Computed values

MACE-MPA-0 (machine-learned potential) run on ordered Sn0.3Ge0.4Si0.3 [#8] finished: Hill-averaged shear modulus GH = 26.52 GPa, modulus of elasticity (Hill average) = 69.35 GPa, Poisson's ratio νH in the Hill approximation = 0.308, theoretical Vickers hardness (Hv, empirical model) = 4.004 GPa, longitudinal wave speed cL in a polycrystal = 4.493 km s⁻¹, transverse sound velocity vt of the polycrystalline aggregate = 2.368 km s⁻¹